Computed values

## Y3Sc2InN6 in C2/m
optB86b-vdW results
remark: doubtful: it includes the strain energy of another functional's geometry
formation enthalpy: -1.62 eV atom⁻¹

## Ta2Si in P-3m1, -2% (10-10) biaxial strain
mBEEF results
density of states N(E) averaged over approximately EF ± 0.2 eV: 0.399 states/eV per atom
average vF: 5.559 10⁵ m/s
ΔE vs. the undeformed cell: 5.209 meV/atom
average in-plane stress (tensile positive): -2.715 GPa

## Mg4Sc4ZnAg in Cmmm
BEEF-vdW results
volume per atom: 22.0 Å³/atom

## Ag4S3 in I41/amd
DFT-PBEsol results
remark: doubtful: two programs disagree under PBEsol
formation enthalpy: 0.05 eV atom⁻¹

## Sc4SnO8 in C2/m
hybrid DFT (HSE06) results
calculated minimum direct energy gap: 5.290 eV

## In3Al2AsSb4 in R3m
DFT-PBEsol results
remark: without LO-TO splitting
highest optical phonon frequency at Γ: 343 cm^-1

## CaMn2As2 in P-3m1, +2% biaxial strain in the (0001) plane
r2SCAN+SOC results
remark: not the ground state
total magnetic moment per atom: 1.98 μ_B/atom

## CsBaBr3 in Pnma
r2SCAN+rVV10+SOC results
volume per atom: 40.0 Å³/atom

## PtPdPb4 in P4/mmm
SOGGA results
volume per atom: 24.6 Å³/atom

## CsKPt3Se4 in Fmm2
DFT (r2SCAN) results
electron effective mass: 0.75 m_e

## AgHg2InSe2S2 in Cm
PBEsol+D3(BJ) results
remark: doubtful: it includes the strain energy of another functional's geometry
energy relative to the composition-weighted average of AgHg2InS4 and AgHg2InSe4 in their Cm forms: 9.360 meV/atom

## SrCa2Te3 in P-3m1
DFT (r2SCAN) results
mass per unit volume: 4.461 g/cm^3
mean distance to the closest neighbouring atom: 3.225 Å
unit-cell edge length a: 4.587 Å
c-axis length: 11.25 Å
mean Te-site bond distance (CN = 6): 3.245 Å